Computed values

Ca2AuCuP2 (space group P-6m2, #187), neutral vacant phosphorus site (next to 3 Cu), 24-atom supercell, elemental reference states
functional: LDA
remark: doubtful: it includes the strain energy of another functional's geometry
energy of formation: 4.0 eV

RhPdZnGa (space group P4mm, #99), neutral palladium on the zinc site, 32-atom supercell, elemental reference states
functional: PET-MAD-S 1.6 (machine-learned potential)
energy of formation: 0.8 eV